Simulation summary

When triclinic Tb6IrI10 (space group P-1, triclinic) is calculated with r2SCAN+rVV10, the E_form is -1.50 eV per atom. We ran r2SCAN on Zr3Co8Ni (space group R3m) and found that its E_form is -0.17 eV per atom. We ran r2SCAN on orthorhombic AmOS (space group Cmce, orthorhombic) and found that its E_form is -2.44 eV per atom. When triclinic C14H8N2O9Ru3 (space group P-1, triclinic) is calculated with r2SCAN+rVV10, the E_form is -0.41 eV per atom. We ran r2SCAN on orthorhombic CsCuAlF6 (space group Imma, orthorhombic) and found that its E_form is -3.07 eV per atom. When monoclinic LaAgSnSe3 (space group P21/m, monoclinic) is calculated with r2SCAN+rVV10, the E_form is -1.12 eV per atom. We ran r2SCAN on orthorhombic ScRuPtAl (space group Pmmm, orthorhombic) and found that its E_form is -1.03 eV per atom. We ran r2SCAN on orthorhombic Ga4Sb2O9 (space group Pbam, orthorhombic) and found that its E_form is -1.86 eV per atom. When rhombohedral K2PuW3O12 (space group R-3m, rhombohedral) is calculated with r2SCAN, the E_form is -2.50 eV per atom. We ran r2SCAN on orthorhombic UNi5Ge3 (space group Pnma, orthorhombic) and found that its E_form is -0.40 eV per atom. When hexagonal PbCd2Ni6Te3O18 (space group P63/m, hexagonal) is calculated with r2SCAN+U, the E_form is -1.32 eV per atom. When orthorhombic BaCu4Ge2 (space group Cmmm, orthorhombic) is calculated with r2SCAN, the E_form is -0.20 eV per atom. When monoclinic Y2Ti4Al3C3 (space group C2/c, monoclinic) is calculated with r2SCAN, the E_form is -0.76 eV per atom. We ran r2SCAN on Sr2Pt4AuIn3 (space group P-4m2) and found that its E_form is -0.72 eV per atom. We ran r2SCAN+rVV10 on Ba2In2Bi2P (space group C2/m) and found that its E_form is -0.74 eV per atom. We ran r2SCAN+rVV10 on monoclinic Rb2CeNpS4 (space group P2/m, monoclinic) and found that its E_form is -2.03 eV per atom. We ran r2SCAN+rVV10 on monoclinic C5H4OS3 (space group P21/c, monoclinic) and found that its E_form is -0.08 eV per atom. When Cs4NiAs2 (space group R-3m) is calculated with r2SCAN+rVV10, the E_form is -0.45 eV per atom. When Y3Pd4In7 (space group C2/m) is calculated with r2SCAN, the E_form is -0.70 eV per atom. When triclinic C13H8ClF2NO (space group P-1, triclinic) is calculated with r2SCAN+rVV10, the E_form is -0.26 eV per atom. We ran r2SCAN on Sc2NiRu3 (space group R-3m) and found that its E_form is -0.42 eV per atom. We ran r2SCAN on tetragonal Mg2ZnIn8 (space group P4/mmm, tetragonal) and found that its E_form is -0.03 eV per atom. We ran r2SCAN+rVV10 on tetragonal GdAgTe2 (space group P-421m, tetragonal) and found that its E_form is -1.06 eV per atom. When Ca8ZnSn2 (space group C2/m) is calculated with r2SCAN, the E_form is -0.42 eV per atom.